At the RPBE ΔSCF on r²SCAN+rVV10 geometries level, a surface Mo atom (bonded to 10 Mo, and to Cl and In of the adsorbate; 0.1 Å above the adsorbate-free surface's top heavy atom) beside reacted InCl3 (split into In (on Mo) and 3 × Cl (on Mo)) on clean (110) surface of molybdenum (coverage 0.89 per nm²) (remark: its lab check passed, but had no case like this; other products may be lower) shows an EB(Mo 3d5/2) (EF = 0, calibrated to one experimental line) of 227.76 eV and a Mo 3d5/2 binding energy shift relative to the substrate peak of -0.13 eV.